Calculated properties

Formula & Symmetry & Method & Result \\
\hline
Nb$_2$RuPt & No. 123 & r²SCAN & d$_{NN}$(Nb–Pt) 2.80 Å; d$_{NN}$(Nb–Ru) 2.80 Å \\
Ba$_2$Pd$_6$SnSb & No. 12 & r²SCAN & free-carrier plasma frequency 2.66 eV; rms Fermi velocity ⟨v_F²⟩^(1/2) 3.97 ×10⁵ m/s; interconnect figure of merit ρλ 29.8 ×10⁻¹⁶ Ω m²; smallest intraband plasma frequency 2.09 eV; maximum plasma frequency 2.95 eV; ρ × λ (best axis) 24.4 ×10⁻¹⁶ Ω m² \\
C$_{14}$H$_{28}$N$_2$O$_8$ & No. 2 & r2SCAN+rVV10 & C11 32.1 GPa; C12 19.1 GPa; C13 14.6 GPa; C22 31.3 GPa; C23 15.8 GPa; C33 44.0 GPa \\
C$_{16}$H$_{12}$FeN$_6$S$_4$ & No. 14 & r2SCAN+rVV10 & shear modulus G 7.6 GPa; elastic modulus 19.4 GPa; Poisson coefficient 0.28; calculated density 1.67 g/cm3; bulk modulus B 13.3 GPa; universal elastic anisotropy index 1.2 \\
Gd5Ru19P12 & P-62m & r²SCAN & N(E$_F$) 0.43 per eV per atom \\
Ba$_3$FeF$_9$ & No. 62 & r2SCAN+U & main component V$_{zz}$ of the EFG tensor at Fe -0.50 ×10²¹ V/m²; EFG asymmetry parameter η at the Fe site 0.82 \\
Cu$_3$Co$_3$Te$_2$O$_{16}$ & No. 1 & r2SCAN+U & atomic volume 10.5 Å3/atom \\
Ca$_3$Zn(SeO$_3$)$_4$ & No. 88 & r²SCAN & calculated VBM–CBM gap 4.80 eV \\